HSE06 predicts that the (10-10) surface of IrPt2 (space group P-3m1) (7.2 Å film) has a work function φ of 5.62 eV.
SevenNet-l3i5 (machine-learned potential) predicts that monoclinic GdLuNi₄Al₁₀ (space group C2/m) has a volume of 16.3 Å³ per atom.
optB86b-vdW gives the point defect Sr_Sc in tetragonal Sc₂IrO₆ (space group P4₂/mnm) (1 in every 8 substituted) a DOS within ~0.4 eV of EF of 0.624 states/eV per atom.
PBEsol gives a (100) slab of orthorhombic lanthanum monogermanide (LaGe) (space group Cmcm) (film 11.3 angstroms in thickness) a DOS within ~0.2 eV of EF of 0.865 states/eV per atom.
PBEsol predicts that a (11-20) slab of rhombohedral Sr₂AuN (space group R3m) (film 7.6 angstroms in thickness) has an ionization energy of 1.96 eV.
PBEsol gives a (100) slab of scheelite-type potassium perruthenate (film 8.5 angstroms in thickness) a specific surface energy of 0.23 J/m^2.
PET-OMat-S (machine-learned potential) predicts that monoclinic MgCd₃Zn₂Te₆ (space group Cm) has a bulk elastic modulus of 36 GPa.
LDA predicts that the point defect S_As in orthorhombic Sr₂CaNAs (space group Imma) (1 in every 6 substituted) (remark: doubtful) has a net magnetic moment of the simulation cell (spin only) of 0.007 Bohr magnetons and a maximum spin magnetic moment on a single atom of 0.000 Bohr magnetons.